A C atom (in C4H10AlO; bonded to 2 H, O and C) of the adsorbed product of the step O-AlEt2* + H2O2 → O-AlEt(OEt)* + H2O (earlier: AlEt3 monomer binds at O-H and loses Et as C2H6) on hydroxylated α-Al₂O₃(0001) termination with 15.3 μ-OH/nm² (surface coverage 0.73 nm⁻²) was studied in PBEsol ΔSCF on r²SCAN+rVV10 geometries (remark: not checked against measurements; the product may have lower forms), where its C 1s BE shift from gas-phase Et3Al (reference atom: C bonded to 3 H and C) equals 0.12 eV.

The reaction Mg* + 2 F* + 2 CH3SH(g) → Mg vacancy + Mg(SCH3)2(g) + 2 HF(g) at a top Mg atom (originally bonded to 5 F) on MgF₂ (110) (1.58 nm² supercell) was studied in RPBE//r²SCAN+rVV10 (remark: r2SCAN+rVV10 missed its lab check on which materials etch), where its net reaction energy per atom removed equals 5.73 eV.

Within hybrid DFT (HSE06), a defect pair of a vacant Ga site and Mn substituting for Ga in wurtzite gallium(III) nitride (P6₃mc) (charge -3, spin 2, about Cs symmetry, nucleus: Ga with 4 N at 1.90 to 1.95 Å, 3.23 Å from the atom with the most spin) (remark: may be spin-contaminated; the isotropic part lacks core polarization) is found to have a ⁶⁹Ga principal hyperfine coupling constant (smallest in magnitude) of 15.7 MHz, a middle principal value of A(⁶⁹Ga) by magnitude of 16.4 MHz and a ⁶⁹Ga A-tensor eigenvalue of largest magnitude of 19.0 MHz.

Within r²SCAN+rVV10//rev-vdW-DF2, the CH₂OH/Rh(100) adsorption system (remark: the same calculation in rev-vdW-DF2 missed its lab check) is found to have a formation energy referenced to gas-phase CH₄, H₂O and H₂ of 0.76 eV.

the aqueous equilibrium [ReO3(OH)(H2O)] + C3H4O4 ⇌ [ReO3(C3H3O4)(H2O)2] (ligand, in any protonation state: malonate) was studied in r²SCAN-D4/SMD//B3LYP-D4 with 12 explicit outer waters (remark: not checked against measurements, and ωB97M-V/SMD's mean absolute error on binding constants is 2.5 log units; a species may have a lower form), where its log K at 25 °C equals -4.1.

Within r²SCAN+rVV10, the band of the symmetric C-H stretch of CH2 bonded to two C (one mode per cell) at the reacting site before the step O-Ru(EtCp)* + N2H4 → O-Ru(NHNH2)* + EtCpH (earlier: Ru(EtCp)(dmpd) binds at O-H and loses dmpd as Hdmpd; dmpd = 2,4-dimethylpentadienyl) on α-cristobalite SiO₂(101) with a single-silanol density of 4.9 nm⁻² (1.6 nm² surface cell) (remark: not checked against measurements) is found to have a per-cell infrared absorption intensity for light polarized normal to the surface of 0.7 km/mol.

Within DD-PBE0 on HSE06 geometries, Ru substituting for Sn in rutile stannic oxide (charge 0, spin 1, about D2h symmetry, nucleus: Ru with 6 O at 1.98 to 2.01 Å, part of the defect and with the most spin) is found to have an integrated spin magnetization in the atom's Voronoi volume of 1.562 electrons.

Within DFT (r2SCAN), a defect pair of a N-on-B antisite and C substituting for B in h-boron nitride (at the measured lattice, charge -1, atom: C with 3 N at 1.28 to 1.42 Å, part of the defect) is found to have a ground-state Bader charge of C of 1.58 e.